## [In(NH$_{3}$)(OH)(H$_{2}$O)$_{4}$]²⁺ complex in water, oct., spin mult. 1
B3LYP-D4/C-PCM with no outer waters results
d(In–NH3): 2.225 Å
In–O$_{OH}$ distance: 2.056 Å
shortest In–OH2 bond length: 2.262 Å
length of the longest indium–water bond: 2.276 Å